Calculated properties

monoclinic Pd4Cu3In2 [C2/m] by MACE-MPA-0 (machine-learned potential) → lowest ω_opt(Γ) (< 0 if imaginary) 58.32 cm^-1
orthorhombic Ti2Co7 [Fmmm] by SevenNet-l3i5 (machine-learned potential) → lowest ω_opt(Γ) (< 0 if imaginary) 83.82 cm^-1
monoclinic Sr6SeTe5 [C2/m] by MACE-MPA-0 (machine-learned potential) → lowest ω_opt(Γ) (< 0 if imaginary) 62.16 cm^-1
monoclinic CsMgTlTe2 [C2/m] by PBEsol → lowest ω_opt(Γ) (< 0 if imaginary) 23.35 cm^-1